{"formula": "amorphous HfO2 with 6.7 OH per nm²", "case": "H2O adsorbed on a full inhibitor layer of isopropanol (bound by iPrOH + OH* → C3H7O* + H2O; 5.0 per nm²), 1.19 nm² cell, gas at 10 Pa", "xc": "transition-state theory on rev-vdW-DF2//r2SCAN+rVV10", "remark": "r2SCAN+rVV10 missed its lab check on layers' densities and losses; one patch of a glass that a learned potential made", "log10 θ_mol,eq (fractional, non-reactive) at 250 °C": -5.7}